{"compound": "zinc blende boron monoarsenide", "system": "(110) slab, 8.5-Å-thick slab", "method": "SevenNet-l3i5 (machine-learned potential)", "surface formation energy [J/m^2]": 1.03}
{"compound": "rhombohedral ordered Ta0.6Nb0.4C", "space_group": "R-3m", "method": "GGA-PBEsol", "density of states N(E) averaged over approximately E_F ± 0.4 eV [states/eV per atom]": 0.330}
{"compound": "trigonal Mg3SSeTe", "space_group": "P3m1", "system": "(11-20) slab, 6.4-Å-thick slab", "method": "HSE06@PBE", "calculated energy gap [eV]": 3.15}
{"compound": "Cs2CdSeSO6", "space_group": "R3m", "method": "SevenNet-l3i5+D3(BJ) (machine-learned potential)", "transverse sound velocity v_t of the polycrystalline aggregate [km s⁻¹]": 1.844, "Debye temperature derived from elastic moduli [K]": 231.9}